Computed values

According to r2SCAN molecular dynamics, a recoiling W atom in WS2 (2H polytype, bonded to 6 S, 150-atom cell at 0 K, at r2SCAN+rVV10's lattice, kicked along [-1 0.52 0.48 0.11], 36° from pointing at a bonded neighbour, on a line that passes 0.9 Å from the W atom 3.0 Å ahead) has a greatest distance of the primary recoil atom from its original site for an initial kinetic energy of 6.91 eV of 0.86 Å, a greatest distance of the primary recoil atom from its original site for an initial kinetic energy of 11.9 eV of 1.19 Å, a greatest distance of the primary recoil atom from its original site for an initial kinetic energy of 17.2 eV of 1.76 Å, a greatest distance of the primary recoil atom from its original site for an initial kinetic energy of 20.6 eV of 1.91 Å, a greatest distance of the primary recoil atom from its original site for an initial kinetic energy of 24.8 eV of 2.08 Å and a greatest distance of the primary recoil atom from its original site for an initial kinetic energy of 29.7 eV of 2.41 Å.